Computed values

According to HSE06, La on Al's site in GaAl7N8 (space group Cm) (an ordered alloy, on the 2a site with 4 N neighbours at a mean 1.90 Å) has a 0–0 transition energy for electron capture starting from charge state +1 of 4.64 eV, a d_FC (electron capture, initial charge state +1) of 0.72 eV, a ⟨ħω⟩ (e⁻ capture, initial q = +1) of 68 meV, a lower-bound Huang-Rhys factor for capture of an electron by the defect with charge +1 of 10.6, a classical barrier for nonradiative electron capture in the +1 charge state of 5.33 eV and a luminescence band maximum for radiative capture of an electron by the defect with charge +1 of 3.92 eV.
At the HSE06 level, interstitial W in tetragonal PbTiO3 (space group P4mm) (remark: a lower state may be missing; an unsure finite-size correction; the guest may have taken a host atom's site; this method missed its lab check on levels) shows a zero-phonon line for hole capture in charge state +5 of 1.74 eV, a d_FC (hole capture, initial charge state +5) of 0.98 eV, an average phonon energy for hole capture in charge state +5 of 67 meV, a Huang–Rhys factor S (lower bound, hole capture, q = +5) of 14.7, a ΔE_b (classical, nonradiative hole capture, q = +5) of 0.14 eV and a luminescence band maximum for radiative capture of a hole by the defect with charge +5 of 0.76 eV.